Computed values

- tetragonal LuSi2TaO8 [I-4m2], neutral O vacancy defect (site 2 of 2), 36-site supercell: HSE06 calculated widest gap near the Fermi level 2.724 eV, calculated gap between filled and empty levels 2.724 eV
- Cu3Au-type TiIr3, vanadium at the Ti position, sublattice concentration 1/8: PBEsol density of states within about 0.4 eV of the Fermi level 0.685 states/eV per atom
- trigonal SrMgAu2Zn2 [P-3m1]: PBEsol volume 21 Å³ per atom
- Pt2Al3 [P-3m1], Sn substituting for Al (11-fold site), 1 in 27: PBEsol density of states within about 0.4 eV of the Fermi level 0.183 states/eV per atom
- Sc6O3N2 [C2/m]: HSE06 formation energy -2.5 eV per atom
- trigonal CsGeBiBr6 (11-20) surface [P312], 14.5 Å thin film: HSE06 calculated band gap 3.6 eV
- tetragonal Fe8Sn (001) surface [I4/mmm], 3.6 Å thin film: HSE06 calculated band gap 0.0 eV
- orthorhombic VOF (vanadium(III) oxyfluoride) [Pnma], (100) surface, 10.5 Å thin film: PBEsol largest spin moment on one atom 1.711 μB
- tetragonal HgZnTe2 [I-42d]: LDA volume 30 Å³ per atom
- orthorhombic TiRhAs [Pnma], Zr at the Ti position, doped with 12.5% zirconium: optPBE-vdW (remark: doubtful: the average over energy may be far from the value at the Fermi level itself, and can even change the other way) density of states within about 0.4 eV of the Fermi level 0.471 states/eV per atom
- hexagonal Ca2Pd3Sb (10-10) surface [P63/mmc], 9.7 Å thin film: HSE06 (remark: doubtful) density of states within about 0.2 eV of the Fermi level 0.378 states/eV per atom
- monoclinic Sr3Ag11 [C2/m], K at the Sr position (16-fold site), sublattice concentration 1/6: PET-MAD-S 1.6 (machine-learned potential) substitution energy 1.4 eV